DFT results

Formula	Space group	Case	Theory	Remark	Result
MoCo5	R-3c	neutral Co-on-Mo antisite, 36-atom cell	DFT (PBEsol)	-	electronic density of states near the Fermi level (within about 0.4 eV) 1.272 states/eV per atom; spin polarization P close to the Fermi level -28.56 %; net μ_spin per cell 33.63 μ_B; largest atomic spin magnetic moment 1.463 μ_B
Bi1 In1 (010)	Pmmn	11.3 Å thick	HSE06 hybrid DFT	doubtful: it includes the strain energy of another functional's geometry	γ_surf 0.35 J/m²
F1 Tl1 (010)	Pmmn	13.3 Å thick	HSE06 hybrid DFT	-	calculated band gap 4.16 eV
Sc8 Y1 (110)	I4/mmm	6.9 Å thick	r2SCAN meta-GGA	-	mean nearest-neighbour distance 3.173 Å; z_max − z_min of the slab's atomic positions 4.452 Å; min. internuclear distance 3.144 Å
ordered In0.5Ga0.5Se	P3m1	nanosheet, 3-layer	r2SCAN meta-GGA	doubtful	valence band maximum below the vacuum level 5.55 eV
Pt12Si3Ge	P-42m	-	MS-B86bl	doubtful: it includes the strain energy of another functional's geometry	Pt3Ge–Pt3Si mixing energy (I4/mcm endmembers as reference) 2.793 meV atom⁻¹
Ca1 Fe1 Ga1 O4	Cmcm	vanadium-on-Fe substitution, substituted fraction x = 1/6	DFT (PBEsol)	doubtful: the moment doesn't fit the electron count, so bands are partly filled on this k-mesh	net μ_spin per cell 3.836 μ_B; largest atomic spin magnetic moment 3.567 μ_B
Mg1 O4 Ru1 (001)	P2/c	7.6 Å thick	HSE03	doubtful	conduction band minimum below the vacuum level 6.06 eV
N2 Na1 Ta1 (110)	I-42d	15.0 Å thick	DFT (PBEsol)	-	valence band maximum below the vacuum level 3.85 eV
C1 Mn2 Zn1	P6_3/mmc	-	DFT (PBEsol)	-	mean atomic volume 10.7 Å³ per atom
Ga1 Ir1 Ti1 Zn1 (110)	F-43m	10.8 Å thick	r2SCAN+SOC	-	electron work function 4.50 eV
MoCo3Ni4	I4/mmm	-	DFT (PBEsol)	-	magnetization M 0.59 μB/atom
ordered PbS0.75Se0.25	Cmmm	neutral Se-site vacancy, 32-site supercell	HSE06 hybrid DFT	-	calculated energy separation between the highest filled and lowest empty states 0.049 eV
NiAs-type BaO (11-20)	P6_3/mmc	7.5 Å thick	HSE06 hybrid DFT	-	mean nearest-neighbour distance 2.538 Å; z_max − z_min of the slab's atomic positions 5.978 Å; min. internuclear distance 2.536 Å
Ca2Pd6Ga	C2/m	Zn substituting for Pd (11-fold site), 1 in 24	r2SCAN meta-GGA	-	electronic density of states near the Fermi level (within about 0.4 eV) 0.328 states/eV per atom
Mg1 P2	Cmce	Sb-on-P substitution (3-fold site), substituted fraction x = 1/48	MS1	-	calculated largest energy gap near the Fermi level 1.075 eV; calculated energy separation between the highest filled and lowest empty states 1.075 eV
TaFe4Zn	F-43m	-	DFT (PBEsol)	-	electronic density of states near the Fermi level (within about 0.4 eV) 0.808 states/eV per atom; spin polarization P close to the Fermi level -8.68 %; largest atomic spin magnetic moment 1.571 μ_B
TiAl3-type Pd3In	I4/mmm	Ag substituting for In, 1 in 8	DFT (PBEsol)	-	electronic density of states near the Fermi level (within about 0.4 eV) 0.707 states/eV per atom
Mg1 O4 V2	I4_1/amd	Nb-on-Mg substitution, substituted fraction x = 1/4	r2SCAN meta-GGA	not the ground state	lattice parameter a 5.920 Å; lattice parameter c 8.669 Å; mean distance between the dopant and its 4 nearest neighbours 1.925 Å; lattice volume change on a per-atom basis 2.846 %
Br4 Cs1 Ga1 (100)	Pnma	12.2 Å thick	PET-OMAD-S (machine-learned potential)	-	γ_surf 0.06 J/m²
As1 La2 Te1	P4/mmm	-	AM05	-	calculated band gap 0.00 eV
P2 S6 Th1 (101)	P4_2/m	11.3 Å thick	DFT (PBEsol)	-	γ_surf 0.30 J/m²
Co2PtNi2	-	(10-11) film, about 9 Å thick (on the ordered crystal's own axes), with Pd for the outermost Co	DFT (PBEsol)	-	calculated band gap 0.00 eV
chalcopyrite CuAlSe2	I-42d	Sn substituting for Se, 1 in 16	r2SCAN meta-GGA	doubtful	net μ_spin per cell 0.222 μ_B; largest atomic spin magnetic moment 0.043 μ_B